DFT results

A neutral lead vacancy defect (VPb) in a sheet of In2PbF4 (supercell size: 28 atoms) was studied in r2SCAN+rVV10 (remark: doubtful), where its ionization potential (IP) equals 5.3 eV.

A calcium-on-hafnium substitution (CaHf) (4-fold site) in Hf3Ge2 in P4/mbm (sublattice concentration 1/18) was studied in BLYP, where its average DOS within approximately ±0.4 eV of the Fermi level equals 0.647 states/eV per atom.